First-principles data

Pt2NCl (P-4m2) by PBEsol -> volume 15.0 Å³/atom
TiPdSi2 (P2_1/m, monoclinic), (100) plane strained biaxially by -0.8% by PBE -> length of lattice vector a 4.959 angstrom, b 3.516 angstrom, cell parameter along the c axis 6.925 angstrom, density ρ 5.803 g/cm^3, mean distance to the closest neighbouring atom 2.439 angstrom, minimum first-shell distance around Ti 2.597 angstrom
Hf3ZrMoWN6 (R3, rhombohedral), (0001) biaxial strain, ε∥ = +2.4%, ε⊥ = 0 by r2SCAN -> mean distance to the closest neighbouring atom 2.260 angstrom, minimum first-shell distance around W 2.229 angstrom, longest W bond length in the first coordination shell 2.286 angstrom
KLiSe (P4/nmm, tetragonal), uniaxial [100] strain of +1.6%, laterally clamped by PBE -> calculated energy band gap 2.50 eV
TiNb (R-3m, rhombohedral) by PBE -> formation energy per atom 0.17 eV per atom
VCoNiSi3 (R3m, rhombohedral), +2.4% uniaxial deformation along [0001] by r2SCAN -> DOS within ~0.4 eV of EF 0.476 states/eV per atom, ΔE vs. the undeformed cell 6.454 meV per atom, uniaxial stress (+ tensile, − compressive) 6.520 GPa
In2GaP2As (Imm2, orthorhombic) by r2SCAN -> formation energy per atom -0.41 eV per atom
GeSi2N4 (Pm, monoclinic), (100) plane strained biaxially by +0.5% by PET-OMat-S (machine-learned potential) -> volume 11.3 Å³/atom
ScAlO3 (scandium aluminate) (C2/c, monoclinic), P = 12 GPa by r2SCAN -> longest Al bond length in the first coordination shell 1.852 angstrom, ΔV/V -5.013 %
SiGe (P3m1, trigonal), (0001) plane strained biaxially by +1.5% by GFN1-xTB (tight binding) -> calculated energy band gap 0.44 eV [measured: Si0.5Ge0.5 (alloy, amorphous): optical gap 1.45 eV (film, hydrogenated a-Si,Ge:H, about 50 at.% Ge, glow discharge, Tauc plot)]
CuTlF4 (R-3m) by LDA (VWN) -> calculated energy band gap 0.00 eV
TiSi3C4 (P-4m2), +2.4% uniaxial strain along [001] by GFN1-xTB (tight binding) -> ΔE vs. the undeformed cell 3.618 meV per atom, uniaxial stress (+ tensile, − compressive) 4.321 GPa